orthorhombic ordered BaRh$_2$GeAs$_{0.5}$P$_{0.5}$ in Amm2, #38 by BLYP (remark: doubtful: it includes the strain energy of another functional's geometry) => E$_{mix}$ (ref. BaRh$_2$GeP and BaRh$_2$GeAs, both I4mm) 1.187 meV/atom